First-principles data

| formula | symmetry | functional | calculated bandgap energy [eV] |
|---|---|---|---|
| Zr₂SiGeO₈ | I4̄m2 | hybrid DFT (HSE06) | 6.5 |